{"formula": "FeCo7", "sg": "No. 229", "xc": "r²SCAN", "weighted surface energy γ̄ (Wulff shape) [J/m²]": 2.59, "flatness of the Wulff construction": 1, "crystal elongation from the Wulff construction": 1, "sphericity of the Wulff shape": 0.96, "E_f of a 5 nm nanoparticle [eV atom⁻¹]": 0.172}
{"formula": "HfGe2O6", "sg": "No. 60", "xc": "HSEsol", "theoretical min. direct gap [eV]": 5.14, "theoretical band gap with SOC [eV]": 5.14, "crystallographic density Dx [g/cm3]": 8.06, "signed distance to the hull of all other phases (positive above) [meV per atom]": 35}
{"formula": "orthorhombic perovskite samarium nickelate", "xc": "r²SCAN", "remark": "4f moments left out", "net spin moment [μB/atom]": 0.20}
{"formula": "YHf2N3", "sg": "No. 186", "case": "(20-21) facet", "xc": "r²SCAN", "surface energy γ [J/m²]": 2.02}
{"formula": "NaBaAlH6", "sg": "No. 14", "xc": "HSE", "theoretical min. direct gap [eV]": 4.08}
{"formula": "NbB (niobium monoboride)", "sg": "No. 194", "xc": "r²SCAN", "formation enthalpy [eV atom⁻¹]": -0.65}
{"formula": "La2OSeF2", "sg": "No. 166", "xc": "HSE", "theoretical bandgap energy [eV]": 3.76}
{"formula": "Rb3Mo15Se17", "sg": "No. 176", "xc": "r²SCAN", "crystallographic density Dx [g/cm3]": 5.95, "signed distance to the hull of all other phases (positive above) [meV per atom]": 7, "crystal binding energy relative to isolated atoms [eV atom⁻¹]": 4.47, "density of states at the Fermi energy [per eV per atom]": 0.29}
{"formula": "Ti3SnO8", "sg": "No. 71", "xc": "r²SCAN", "modulus of rigidity [GPa]": 110, "tensile modulus [GPa]": 285}
{"formula": "Ruddlesden–Popper Ba3Zr2O7", "xc": "SCAN", "theoretical min. direct gap [eV]": 3.82}
{"formula": "K3TeF7", "sg": "No. 127", "xc": "G0W0 from r2SCAN (with r2SCAN's spin-orbit coupling added)", "theoretical minimum direct band gap (G0W0+SOC) [eV]": 7.05, "smallest vertical gap minus band gap by single-shot GW including spin-orbit effects [eV]": 0.22}
{"formula": "Cu2ZrCl6", "sg": "No. 1", "xc": "r2SCAN+D4", "formation enthalpy [eV atom⁻¹]": -1.47}